First-principles data

Task: estimate the DFT-r2SCAN result for TiZrCa2N4 (#99) (remark: doubtful).
Answer: electron effective mass 0.37 mₑ

Task: estimate the DFT-r2SCAN result for In4Al3P6Sb (Cm).
Answer: theoretical smallest direct gap 1.485 eV